At the ωB97X-D3(BJ) level, the first-order saddle point on the gas-phase protolysis pathway from HfF3I + HI to HfF2I2 + HF (singlet path) shows a length of the Hf-F bond being cleaved of 2.07 Å, a Hf-F Mayer bond order (breaking bond) of 0.60, a length of the H-I bond being cleaved of 1.79 Å, a H-I Mayer bond order (breaking bond) of 0.63, a bond-forming Hf···I distance of 2.98 Å and a Mayer bond order (MBO) of the Hf–I bond being formed of 0.51.